4H-SiC in P6<sub>3</sub>mc, arsenic-nitrogen pair (As<sub>Si</sub>–N<sub>i</sub>), 4H polytype, charge +1, C1 symmetry, local vibrational mode: the 3rd highest of 4 | DFT-r2SCAN (remark: may lie within the host's longitudinal optical band) | squared amplitude of the normalized mass-weighted eigenvector on a C atom 1.35 Å from the defect N 0.68 | fraction of the mode's kinetic energy localized on the defect's N atom 0.13 | kinetic energy fraction of the mode localized on a Si atom near the defect 0.11 | kinetic energy fraction of the mode localized on an As atom near the defect 0.02
zinc-blende AlAs in F-43m, C on As's site next to interstitial H, charge -2, C2v symmetry, local vibrational mode: the 13th highest of 14, mostly of atoms other than the defect's H and C, in a phonon gap | DFT-r2SCAN | fraction of the mode's kinetic energy on an Al atom 1.98 Å from the defect's C (larger fraction of 2 such atoms) 0.23 | kinetic energy distribution (KED) fraction for the more weakly contributing of 2 Al atoms located 1.98 Å from the defect C 0.20 | modal KE fraction (nearby As, higher value of 2) 0.11 | fraction of the mode's kinetic energy on a nearby As atom (smaller contribution of 2 such atoms) 0.10 | fraction of the mode's kinetic energy localized on the defect's C atom 0.09 | fraction of the mode's kinetic energy on an Al atom 1.79 Å from the defect's H (larger fraction of 2 such atoms) 0.03
zinc-blende GaAs in F-43m, oxygen-silicon pair (OAs–SiGa), charge 0, Cs symmetry, local vibrational mode: the 2nd highest of 4, an asymmetric As-Si-As stretch | DFT-r2SCAN | fraction of the mode's kinetic energy localized on the defect's Si atom 0.82 | fraction of the mode's kinetic energy on an As atom 2.38 Å from the defect's Si (larger fraction of 2 such atoms) 0.06 | kinetic energy distribution (KED) fraction for the more weakly contributing of 2 As atoms located 2.38 Å from the defect Si 0.06 | fraction of the mode's kinetic energy localized on the defect's O atom 0.04 | tilt of the defect Si atom's oscillation direction away from ⟨110⟩ 0 deg
molybdenite (MoS<sub>2</sub>) in P6<sub>3</sub>/mmc, carbon-carbon pair (CS–CS), 2H polytype, at the measured lattice, charge -2, D3h symmetry, local vibrational mode: the 3rd highest of 4, shared by the defect's C and C, 2-fold degenerate | DFT-r2SCAN | mode kinetic energy fraction on one of the two defect C atoms 0.50 | modal KE fraction on the other defect C 0.48
HfO2 in Pca21, C on O's site next to N on O's site, charge +1, at a 4-fold site of O, C1 symmetry, local vibrational mode: the only one, mainly a stretch of N-C | DFT-r2SCAN | fraction of the mode's kinetic energy localized on the defect's C atom 0.54 | fraction of the mode's kinetic energy localized on the defect's N atom 0.46
diamond-cubic Ge, nitrogen-oxygen pair (N<sub>Ge</sub>–O<sub>i</sub>), at the measured lattice, charge -1, C1 symmetry, local vibrational mode: the 4th highest of 4 | DFT-r2SCAN | fraction of the mode's kinetic energy localized on the defect's O atom 0.56 | squared amplitude of the normalized mass-weighted eigenvector on a Ge atom 1.76 Å from the defect O 0.21 | squared amplitude of the normalized mass-weighted eigenvector on a Ge atom 1.80 Å from the defect O 0.20 | tilt of the defect O atom's oscillation direction away from ⟨111⟩ 18 deg
ZB InP, antisite phosphorus on the indium sublattice (PIn), charge +1, Td symmetry, local vibrational mode: the 4th highest of 4, 3-fold degenerate, in a phonon gap | DFT-r2SCAN (remark: the structure changed as it relaxed; the cell may be too small) | fraction of the mode's kinetic energy localized on the defect's P atom 0.34 | maximum single-atom fractional contribution to the kinetic energy of the mode among the 3 phosphorus atoms 2.35 Å from the defect's phosphorus atom 0.12 | fraction of the mode's kinetic energy on one P atom 2.35 Å from the defect P (2nd largest among 3 such atoms) 0.11 | fraction of the mode's kinetic energy on one P atom 2.36 Å from the defect P atom 0.11 | KE_atom/KE_mode for P at 2.35 Å from the defect P (rank 3 of 3 such atoms, largest share first) 0.10
monoclinic ZrO<sub>2</sub> in P2<sub>1</sub>/c, silicon-yttrium pair (SiZr–YZr), charge -1, C1 symmetry, local vibrational mode: the highest of 3 | DFT-r2SCAN | fraction of the mode's kinetic energy localized on the defect's Si atom 0.39 | fraction of the mode's kinetic energy on an O atom 1.64 Å from the defect's Si (larger fraction of 2 such atoms) 0.35 | kinetic energy distribution (KED) fraction for the more weakly contributing of 2 O atoms located 1.64 Å from the defect Si 0.15 | normalized kinetic energy distribution (KED) weight in the mode for a neighboring O atom 1.66 Å away from the defect's Si 0.04
wurtzite GaN in P63mc, Si on Ga's site next to interstitial N, charge +1, Cs symmetry, local vibrational mode: the 9th highest of 11, in a phonon gap | DFT-r2SCAN | fraction of the mode's kinetic energy localized on the defect's Si atom 0.39 | normalized kinetic energy distribution (KED) weight in the mode for a neighboring N atom 1.76 Å away from the defect's Si 0.10 | fraction of the mode's kinetic energy on an N atom 1.78 Å from the defect's Si (larger fraction of 2 such atoms) 0.09 | kinetic energy distribution (KED) fraction for the more weakly contributing of 2 N atoms located 1.78 Å from the defect Si 0.07 | squared amplitude of the normalized mass-weighted eigenvector on a Ga atom 1.93 Å from the defect N 0.06 | fraction of the mode's kinetic energy localized on the defect's N atom 0.05
rhombohedral LaAlO3 in R-3c, N on O's site next to a vacancy of La, charge +1, C1 symmetry, local vibrational mode: the highest of 2 found about its light atoms | DFT-r2SCAN | fraction of the mode's kinetic energy localized on the defect's N atom 0.60 | normalized kinetic energy distribution (KED) weight in the mode for a neighboring O atom 1.37 Å away from the defect's N 0.26 | normalized kinetic energy distribution (KED) weight in the mode for a neighboring O atom 1.40 Å away from the defect's N 0.14 | inclination to the c axis of the motion of the nitrogen atom in the defect 88 deg
BN in F-43m, vacancy-hydrogen pair (V<sub>N</sub>–H<sub>i</sub>), charge +1, nearly C3v symmetry, local vibrational mode: the only one, mainly a stretch of B-H | DFT-r2SCAN | fraction of the mode's kinetic energy localized on the defect's H atom 0.93 | squared amplitude of the normalized mass-weighted eigenvector on a B atom 1.22 Å from the defect H 0.06 | tilt of the defect H atom's oscillation direction away from ⟨111⟩ 0 deg
bixbyite In2O3 in Ia-3, Si on In's site next to Si on In's site, charge +2, C1 symmetry, local vibrational mode: the 7th highest of 8 found about its light atoms | DFT-r2SCAN (remark: further local modes may be missing) | fraction of the mode's kinetic energy on an O atom 1.70 Å from the defect's Si (larger fraction of 2 such atoms) 0.35 | kinetic energy distribution (KED) fraction for the more weakly contributing of 2 O atoms located 1.70 Å from the defect Si 0.24 | fraction of the mode's kinetic energy on the defect Si atom that is closer to its nearest O 0.18 | normalized kinetic energy distribution (KED) weight in the mode for a neighboring O atom 1.69 Å away from the defect's Si 0.05